We ran PBE on Zr substituting for Lu in LuIn3 [Pm-3m] (1 in 8) and found that its density of states within about 0.4 eV of the Fermi energy is 0.370 states/eV per atom.
When CsNaF3 [Pm-3m] is calculated with PBE (remark: doubtful), the density of states within about 0.4 eV of the Fermi energy is 1.172 states/eV per atom.
We ran PBE on Cl substituting for S (site 1 of 4) in Cd2Be3S4Te [Cm] (1 in 12) and found that its density of states within about 0.4 eV of the Fermi energy is 0.219 states/eV per atom.
When SiC [Pm] is calculated with GFN1-xTB (tight binding), the density of states within about 0.4 eV of the Fermi energy is 0.120 states/eV per atom.
We ran PBEsol on the Mg-Y-Ag compound MgYAg [No. 157] and found that its density of states within about 0.4 eV of the Fermi energy is 0.852 states/eV per atom.
When a neutral indium-on-lithium antisite defect in InLiO (indium lithium oxide) [No. 123] (-1.5% biaxial strain in the (001) plane of the ordered structure, 24-atom supercell) is calculated with LDA, the density of states within about 0.4 eV of the Fermi energy is 0.154 states/eV per atom.
We ran PBEsol on YSc3In2P6 [C2/m] and found that its density of states within about 0.4 eV of the Fermi energy is 0.214 states/eV per atom.
When Sc substituting for Zr in Zr2CSn MAX phase [P63/mmc] (25% Sc) is calculated with rSCAN, the density of states within about 0.4 eV of the Fermi energy is 0.352 states/eV per atom.
We ran optB88-vdW on TaWTe4 (tantalum tungsten telluride) [No. 187] and found that its density of states within about 0.4 eV of the Fermi energy is 0.443 states/eV per atom.
We ran PBEsol on a 2D slab of HfZrVSe6 (hafnium zirconium vanadium selenide) and found that its density of states within about 0.4 eV of the Fermi energy is 0.448 states/eV per atom, its spin polarisation of the electronic states near the Fermi level is 70.50 % and its maximum atom-resolved spin moment is 1.187 Bohr magnetons.
We ran revPBE on the (10-10) surface of WAs (tungsten arsenide) [No. 186] (film thickness 5.2 Å) and found that its density of states within about 0.4 eV of the Fermi energy is 0.677 states/eV per atom.
When a neutral nitrogen-site vacancy (next to 6 W) in TaW2Mo2N5 (tantalum tungsten molybdenum nitride) [No. 187] (supercell size: 40 atoms) is calculated with r²SCAN, the density of states within about 0.4 eV of the Fermi energy is 0.420 states/eV per atom.
We ran PBE on antimony on the germanium site (site 2 of 3) in ordered Ge0.875Si0.125 [No. 146] (3.57% Sb-doped) and found that its density of states within about 0.4 eV of the Fermi energy is 0.241 states/eV per atom.
When N substituting for C (next to 4 Hf and 2 V) in VHf2NbC4 [Pmmm] (25% N) is calculated with LDA, the density of states within about 0.4 eV of the Fermi energy is 0.479 states/eV per atom.
When Pt10PbSnSi2 (platinum lead tin silicide) [No. 47] is calculated with PBEsol, the density of states within about 0.4 eV of the Fermi energy is 0.222 states/eV per atom.
We ran r²SCAN on Hg substituting for Cd in Li2CdPb [Fm-3m] (1 in 8) (remark: doubtful) and found that its density of states within about 0.4 eV of the Fermi energy is 0.270 states/eV per atom.
We ran PBEsol on Hf substituting for Nb in Nb2W2Mo [I4/mmm] (25% Hf) and found that its density of states within about 0.4 eV of the Fermi energy is 0.626 states/eV per atom.
When a neutral zirconium-site vacancy in ZrTiNbN3 (zirconium titanium niobium nitride) [No. 44] (supercell size: 30 atoms) is calculated with PBEsol, the density of states within about 0.4 eV of the Fermi energy is 0.364 states/eV per atom.
We ran PBE on neutral copper at an interstitial site in α-Sn (supercell size: 32 atoms) and found that its density of states within about 0.4 eV of the Fermi energy is 0.157 states/eV per atom.
When lithium on the copper site in Na-Cu compound NaCu2 [No. 227] (sublattice concentration 1/16) is calculated with AM05, the density of states within about 0.4 eV of the Fermi energy is 0.277 states/eV per atom.
We ran PBEsol on Sc6MgCdC2 (scandium magnesium cadmium carbide) [No. 225] (remark: doubtful) and found that its density of states within about 0.4 eV of the Fermi energy is 0.964 states/eV per atom.
When germanium on the silicon site (next to 2 Pd, 5 Si, 2 Ti and 3 Zr) in Zr2TiPdSi4 (zirconium titanium palladium silicide) [No. 6] (12.5% Ge-doped) is calculated with AM05, the density of states within about 0.4 eV of the Fermi energy is 0.454 states/eV per atom.
We ran PBEsol on the Eu-Ag-Au compound EuAg2Au3 [No. 191] (remark: doubtful) and found that its density of states within about 0.4 eV of the Fermi energy is 0.990 states/eV per atom and its spin polarisation of the electronic states near the Fermi level is 59.66 %.
We ran r²SCAN on nitrogen on the oxygen site (next to 2 Ir and 1 Ru) in RuIrO4 (ruthenium iridium oxide) [No. 65] (-1.5% (100) epitaxial strain ({110} in tetragonal indexing), dopant fraction 1/16) and found that its density of states within about 0.4 eV of the Fermi energy is 0.438 states/eV per atom.
We ran r²SCAN on Ti3Co3GeSi2 [No. 189] and found that its density of states within about 0.4 eV of the Fermi energy is 0.655 states/eV per atom.
When oxygen on the nitrogen site (next to 6 Zr) in Zr2NbN3 (zirconium niobium nitride) [No. 164] (sublattice concentration 1/12) is calculated with PBEsol, the density of states within about 0.4 eV of the Fermi energy is 0.365 states/eV per atom.
We ran PBE on LiGaVS4 (lithium gallium vanadium sulfide) [No. 74] and found that its density of states within about 0.4 eV of the Fermi energy is 0.446 states/eV per atom, its spin polarisation of the electronic states near the Fermi level is 73.54 % and its maximum atom-resolved spin moment is 1.027 Bohr magnetons.
When copper on the cobalt site (site 4 of 4) in VCo4Ni3Si4 (vanadium cobalt nickel silicide) [No. 6] (25% Cu-doped) is calculated with PW91, the density of states within about 0.4 eV of the Fermi energy is 0.746 states/eV per atom, the spin polarisation of the electronic states near the Fermi level is -1.73 %, the total spin magnetic moment of the cell is 0.954 Bohr magnetons and the maximum atom-resolved spin moment is 0.321 Bohr magnetons.
We ran PBEsol on the Y-Pt-Zn compound YPtZn [No. 107] and found that its density of states within about 0.4 eV of the Fermi energy is 0.405 states/eV per atom.
We ran PBE on a neutral Ag vacancy (next to 8 Ag and 4 Sn) in Ag6InSn [P4/mmm] (32-atom cell) (remark: doubtful) and found that its density of states within about 0.4 eV of the Fermi energy is 0.286 states/eV per atom.
We ran r²SCAN on a 2D slab of TaNb3C2S4 and found that its density of states within about 0.4 eV of the Fermi energy is 0.278 states/eV per atom and its mixing enthalpy ΔH_mix with respect to Nb2CS2 and Ta2CS2 in the same 2D structure is -2.641 meV per atom.
When indium on the germanium site (site 1 of 2) in CdGeAs2 [No. 38] (25% In-doped) is calculated with PBE (remark: doubtful: the average over energy may be far from the value at the Fermi level itself, and can even change the other way), the density of states within about 0.4 eV of the Fermi energy is 0.251 states/eV per atom.